First-principles data

Formula & Space group & Method & Result \\
\hline
C$_{14}$H$_{16}$N$_{2}$S$_{4}$ & C2/c, monoclinic & r²SCAN+rVV10 & bulk modulus B 12 GPa \\
NiScAlO$_{4}$ & Imma, orthorhombic & r²SCAN+U & calculated minimum direct energy gap 3.65 eV \\
Ag$_{2}$ScInS$_{4}$ & I-4, tetragonal & DFT-r2SCAN & energy above the hull (EAH) 75 meV per atom; crystal binding energy relative to isolated atoms 3.93 eV per atom; calculated density 4.29 g/cm^3 \\
KLuGeSe$_{3}$ & P2$_{1}$/m, monoclinic & r²SCAN+rVV10 & calculated minimum direct energy gap 1.27 eV \\
Ba2LuOsO6 & Fm-3m & DFT-r2SCAN & average volume per atom 14.3 Å³ per atom \\
La3Pd4Au2 & C2/m & DFT-r2SCAN & real dielectric function ε$_{1}$(633 nm) 4.5; imaginary dielectric function ε$_{2}$(633 nm) 14 \\
Ni5Pt & Cm & DFT-r2SCAN & Ni spin moment magnitude (with SOC) 0.85 μ_B; Pt spin moment magnitude (with SOC) 0.34 μ_B; total spin moment (SOC included) 4.22 μB per formula unit \\
ZrAu6In & C2/m & DFT-r2SCAN & C$_{11}$ 199 GPa; C$_{12}$ 125 GPa; C$_{13}$ 111 GPa; C$_{22}$ 164 GPa; C$_{23}$ 129 GPa; C$_{33}$ 157 GPa \\